crystal  theory  d(Ti-C) to the leaving ligand in the reactant [angstrom]  overall Wiberg-Mayer bond order between the leaving ligand and the rest of the complex  relaxed force constant of the bond that breaks [N/m]  Bader charge of the leaving ligand in the reactant [e]  non-ZPE-corrected dissociation energy to fragments in their unrelaxed geometries [kJ/mol]
the gas-phase reaction Ti(nBu)Cl3 → TiCl3 + nBu  PBE0-D3(BJ)  2.020  0.94  207  -0.29  253